| crystal | space group | case | method | result |
|---|---|---|---|---|
| La4Zn3Ga | R-3m | - | r²SCAN | lowest zone-center optical phonon frequency (negative if imaginary) 61.27 cm^-1 |
| Sc3GaO (scandium gallium oxide) | Pm-3m, #221 | - | GGA-PBEsol | lowest zone-center optical phonon frequency (negative if imaginary) 148.5 cm^-1; EPC constant λ 0.310; electron mean free path λ (300 K) 5.620 nm |
| Tl2SiCl6 | Fm-3m, #225 | - | LDA | lowest zone-center optical phonon frequency (negative if imaginary) 37.50 cm^-1 |
| Ag2CuGeS4 | I-4, #82 | - | HSE | lowest zone-center optical phonon frequency (negative if imaginary) 49.81 cm^-1 |
| alpha-titanium | P63/mmc, #194 | (10-10) plane strained biaxially by -1.2% | GFN1-xTB (tight binding) | lowest zone-center optical phonon frequency (negative if imaginary) 154.6 cm^-1 |
| ordered ZnS0.25Se0.75 | Cm, #8 | (001) plane strained biaxially by -0.5% | r²SCAN | lowest zone-center optical phonon frequency (negative if imaginary) 57.16 cm^-1; mean high-frequency relative permittivity 6.156; zero-frequency electronic refractive index (directional average) 2.481 |
| CuCd2GaSe4 (copper cadmium gallium selenide) | I-4, #82 | (110) plane strained biaxially by -3.6% | HSE | lowest zone-center optical phonon frequency (negative if imaginary) 46.19 cm^-1 |
| scheelite-type zirconium(IV) silicate | - | (001) plane strained biaxially by +2.4% | rigid-ion Morse (force field) | lowest zone-center optical phonon frequency (negative if imaginary) 228.2 cm^-1 |